First-principles data

According to r²SCAN, Zr3Ti2Cu3H [P63/mcm] has a density of 6.78 g/cc, an E_coh per atom of 4.67 eV atom⁻¹ and a density of states at the Fermi level of 0.736 per eV per atom.

At the HSE06 level, CuBaSb [P63/mmc] shows a computed smallest direct band-gap energy E_g,dir of 0.62 eV.

At the HSE06 level, CsAlH2 [Cmcm] shows a ΔE_f of -0.23 eV atom⁻¹.

At the HSE06 level, stannite ZnCu2SiTe4 [I-42m] shows a computed smallest direct band-gap energy E_g,dir of 1.16 eV. When it is measured, the band gap is 1.47 eV (tetragonal).